Simulation summary

Within PBEsol, tetragonal Co₈Ru [No. 139] (remark: without LO-TO splitting) is found to have a highest zone-center phonon frequency of 274 cm-1.
Within SevenNet-0 (machine-learned potential), YNi3B2 [P6/mmm] (remark: without LO-TO splitting) is found to have a highest zone-center phonon frequency of 544 cm-1.
tetragonal LaLu₂Co₂B₂O₃ [No. 139] was studied in PET-MAD-S 1.6 (machine-learned potential) (remark: without LO-TO splitting), where its highest zone-center phonon frequency equals 542 cm-1.
orthorhombic NiPtAgCuTi₄ [No. 25] was studied in EAM (force field) (remark: doubtful: it relaxed to a cell whose proportions differ from the given one's by over 8%; without LO-TO splitting), where its highest zone-center phonon frequency equals 287 cm-1.
Within MACE-MPA-0 (machine-learned potential), rhombohedral Zr₄MoN₅ [No. 166] (remark: without LO-TO splitting) is found to have a highest zone-center phonon frequency of 458 cm-1.
Within PET-OMat-S (machine-learned potential), monoclinic CrWRh₁₀ [No. 8] (remark: without LO-TO splitting) is found to have a highest zone-center phonon frequency of 262 cm-1.
AuCd2AlTe4 [I-42m] was studied in PBEsol (remark: without LO-TO splitting), where its highest zone-center phonon frequency equals 293 cm-1.
C26H16 [P-1] (at 1.5 GPa) was studied in rVV10 (remark: doubtful: the cell isn't fully relaxed; without LO-TO splitting), where its highest zone-center phonon frequency equals 3127 cm-1.
hexagonal Zr₆CuP₂ [No. 189] was studied in HSE06 (remark: without LO-TO splitting), where its highest zone-center phonon frequency equals 302 cm-1.
tetragonal CaPt₂GaSi [No. 129] was studied in SOGGA (remark: without LO-TO splitting), where its highest zone-center phonon frequency equals 392 cm-1.
Within PET-MAD-S 1.6 (machine-learned potential), tetragonal LiF₅ [No. 141] (remark: without LO-TO splitting) is found to have a highest zone-center phonon frequency of 607 cm-1.
Within SevenNet-0 (machine-learned potential), Co2AgS4 [Fd-3m] (remark: without LO-TO splitting) is found to have a highest zone-center phonon frequency of 435 cm-1.